Task: estimate the r2SCAN+rVV10 result for amorphous Sn<sub>23.3</sub>Ga<sub>9.7</sub>Zn<sub>2.9</sub>O<sub>64.1</sub> (remark: a learned potential made the glass).
Answer: gravimetric density 6.238 g/cm³, Young's modulus E 131.213 GPa, mean number of nearest neighbours around a cation 5.475, average nearest-neighbor bond length 2.024 angstrom and ΔE<sub>f</sub> -1.800 eV atom⁻¹